Calculated properties

Sr₃Ce₂PaN₆ (C2/m, #12); r2SCAN meta-GGA; site moments (Ce): 0.47 μB
Ba₂MnScSe₅ (Cmc2₁, #36); r2SCAN+rVV10; site moments (Mn): 3.82 μB
SrCeZn4 (Imm2); r2SCAN meta-GGA; site moments (Ce): 1.03 μB
Fe₃NiSi₄ (R3, #146); r2SCAN meta-GGA; site moments (Fe): 0.76 μB; site moments (Ni): 0.19 μB
CrCo₂ZnC (P4/mmm, #123); r2SCAN meta-GGA; site moments (Cr): 1.90 μB; site moments (Co): 1.15 μB; site moments (Zn): -0.06 μB; site moments (C): -0.11 μB
RbPuSiS₄ (P-1, #2); r2SCAN+rVV10; site moments (Pu): 4.76 μB
Ti₂NbAuN (P4/mmm, #123); r2SCAN meta-GGA; site moments (Nb): 0.10 μB
Ni2TaGa (P63/mmc); r2SCAN meta-GGA; site moments (Ni): 0.08 μB
Co₂Ni₅Pt₄ (C2/m, #12); r2SCAN meta-GGA; site moments (Co): 2.17 μB
EuPtCd (Pnma, #62); r2SCAN meta-GGA; site moments (Eu): 6.76 μB; site moments (Pt): -0.06 μB
CaRuBN (P4/nmm, #129); r2SCAN meta-GGA; site moments (Ru): 0.51 μB
CaMnTi₈(PO₄)₁₂ (R-3, #148); r2SCAN+U; site moments (Mn): 4.36 μB
TlGdW₂O₈ (P-3m1, #164); r2SCAN meta-GGA; site moments (Gd): 6.86 μB
Sc₄RuBi (C2/c, #15); r2SCAN meta-GGA; site moments (Ru): -0.10 μB
Na₃Mn₂Cl₈ (C2/m, #12); r2SCAN+U+rVV10; site moments (Mn): 4.15 μB
SrRhF6 (R-3); r2SCAN meta-GGA; site moments (Rh): 0.59 μB; site moments (F): 0.04 μB